DFT results

LiBSe2 [#122] / HSE06 / lattice constant a 5.653 Å / lattice constant c 8.812 Å / density 4.144 g/cm³ / mean distance to the nearest neighbour 2.185 Å / mean distance from Se to its 2 nearest neighbours 2.069 Å
CsCl-type cobalt monoaluminide, Hf_Al defect, dopant: Hf, 3.7% / r²SCAN / lattice constant a 2.837 Å / mean distance from the doped site to its 8 nearest neighbours 2.514 Å / change in volume per atom 1.491 %
Sc2FeC2 [C2/m], Ru substituting for Fe, 1 in 6 / PBEsol / lattice constant a 10.17 Å / lattice constant b 4.609 Å / lattice constant c 6.216 Å / mean distance from the doped site to its 3 nearest neighbours 1.957 Å / change in volume per atom 1.088 %
Al7P5As2 [Cm], In substituting for Al (site 6 of 7), 1 in 21 / r²SCAN / lattice constant a 17.11 Å / lattice constant b 3.929 Å / lattice constant c 9.616 Å / mean distance from the doped site to its 4 nearest neighbours 2.532 Å / change in volume per atom 1.038 %
Hf5IrGa2 [#69] / r²SCAN / lattice constant a 9.736 Å / lattice constant b 9.736 Å / lattice constant c 12.98 Å
Pd5Si [#63], Al_Si defect, sublattice concentration 1/6 / r²SCAN / lattice constant a 2.888 Å / lattice constant b 15.78 Å / lattice constant c 7.695 Å / mean distance from the doped site to its 8 nearest neighbours 2.532 Å / change in volume per atom 0.115 %
Y5Co2Si [#69], Ca_Y defect (5-fold site), sublattice concentration 1/20 / PBEsol / lattice constant a 10.28 Å / lattice constant b 10.36 Å / lattice constant c 13.34 Å / mean distance from the doped site to its 5 nearest neighbours 3.026 Å / change in volume per atom 0.741 %
Pd9CuBi2 [P4/mmm], In substituting for Pd (site 4 of 4), 1 in 18 / PBEsol / lattice constant a 4.007 Å / lattice constant c 11.99 Å / mean distance from the doped site to its 12 nearest neighbours 2.855 Å / change in volume per atom 1.569 %
Hf2MnRh [#123] / r²SCAN / lattice constant a 3.189 Å / lattice constant c 6.396 Å
Sr2Ag3InBi4 [C222] / PBEsol / lattice constant a 6.979 Å / lattice constant b 6.996 Å / lattice constant c 11.85 Å
K2PbZrTe4 [#10] / r²SCAN / lattice constant a 7.929 Å / lattice constant b 4.431 Å / lattice constant c 8.448 Å
Hf5TiNbN7 [#160] / r²SCAN / lattice constant a 3.167 Å / lattice constant c 54.16 Å